Formula; Symmetry; Theory; Result
Cs2CuF4; I4/mmm; PBEsol; "energy width of the frontier d-orbital band 1.81 eV; maximum hopping amplitude t_max of the frontier d bands 0.315 eV; dimensionality of the strong-hopping network 2; frontier d-level spread 1.06 eV"
Na₂PbTiO₄; P4/nmm, #129; r2SCAN; net magnetization 0.00 μB/atom
Cs₂PdSb₂; Cmcm, #63; HSE06 with spin-orbit coupling; computed band-gap energy 1.29 eV
Mn₂Fe₇Pt₃Si₈; P4/mmm, #123; PBE; net magnetization 0.00 μB/atom
Tl₂SnTe₂; P3̄m1, #164; r2SCAN+rVV10; ΔEf -0.28 eV per atom
sulvanite Cu3NbSe4; P-43m; r2SCAN; "ρ_calc 5.48 g/cm3; signed distance to the hull of all other phases (positive above) -112 meV/atom; atomisation energy per atom 4.14 eV per atom"
ThCo2Be2; I4/mmm; PBE; volume 13.7 Å³/atom
NaPd₂AlO₆; C2/m, #12; r2SCAN+rVV10; B0 71 GPa
K2CuFeF6; Fm-3m; r2SCAN+U; magnetization 0.00 T
PbLuAgF6; Imm2; PBE0; net magnetization 0.00 μB/atom
Ca2AlVO6; R-3; r2SCAN; volume 10.3 Å³/atom
LiAgF3; P-1; r2SCAN; computed band-gap energy 0.86 eV